[r2SCAN, contact part] K₂FeO₄ (potassium ferrate(VI)) (space group Pnma): Fermi contact hyperfine field at Fe = 7.0 T
[r2SCAN, contact part] CsFeO4 (space group Pnma): Fermi contact hyperfine field at Fe = 3.3 T